DFT results

* PdCu3Ga8 (Pm-3m, no. 221): r2SCAN meta-GGA mean Bader charge on palladium atoms -0.92 e, mean Bader charge on copper atoms -0.51 e, mean Bader charge on gallium atoms 0.30 e
* MgZrRhPd (F-43m, no. 216): r2SCAN meta-GGA mean Bader charge on magnesium atoms 1.57 e, mean Bader charge on zirconium atoms 1.67 e, mean Bader charge on rhodium atoms -1.76 e, mean Bader charge on palladium atoms -1.48 e
* BaAu2Ga6 (P4/mmm, no. 123): r2SCAN meta-GGA mean Bader charge on barium atoms 1.33 e, mean Bader charge on gold atoms -0.88 e, mean Bader charge on gallium atoms 0.07 e
* Tl2Ni(SeO3)2 (C2/m, no. 12): r2SCAN+U+rVV10 mean Bader charge on thallium atoms 0.76 e, mean Bader charge on nickel atoms 1.37 e, mean Bader charge on selenium atoms 2.02 e, mean Bader charge on oxygen atoms -1.15 e